| Crystal | Space group | Theory | Remark | Formation energy [eV per atom] |
|---|---|---|---|---|
| Cd2STe2Zn | P3m1, trigonal | r2SCAN meta-GGA | - | -0.55 |
| AgCdInSe3 | Cm | PET-OMat-S (machine-learned potential) | - | -0.48 |
| CNTa2 | P3m1, trigonal | HSE06 hybrid DFT | - | -0.39 |
| AgAlF6 | R-3 | SOGGA11 | - | -1.97 |
| AlBaGa2Zn2 | P-3m1, trigonal | PET-OMat-S (machine-learned potential) | - | -0.23 |
| Ba2CoIn | R3m, rhombohedral | BEEF-vdW | - | 0.02 |
| Ca7LaZn2 | Amm2 | SevenNet-0 (machine-learned potential) | - | -0.08 |
| GeSi5Sn2 | P3m1, trigonal | PET-OMat-S (machine-learned potential) | - | 0.14 |
| BIn3P4 | Pmm2, orthorhombic | PET-MAD-S 1.6 (machine-learned potential) | - | -0.19 |
| HfS2Se4TiZr | Cm, monoclinic | PET-OMAD-S (machine-learned potential) | doubtful: it includes the strain energy of another functional's geometry | -1.34 |
| FIRb | I4/mmm, tetragonal | DFT-LDA | doubtful: it includes the strain energy of another functional's geometry | -2.03 |
| Na3PSe4 | Pmn21 | DFT (PBEsol) | - | -0.66 |
| AsAuC2Hf4 | P-6m2, hexagonal | optB88-vdW | doubtful: it includes the strain energy of another functional's geometry | -0.97 |
| La2MgSc | Pmm2, orthorhombic | DFT-LDA | - | 0.04 |
| TiZr2Si2 | P4/mbm | PET-MAD-S 1.6 (machine-learned potential) | - | -0.92 |
| AsBr6Li2Na | R-3, rhombohedral | r2SCAN+SOC | - | -1.33 |